DFT results

r2SCAN+U gives VNi3O5 (P-1, #2) a volume of 10.0 Å³ per atom.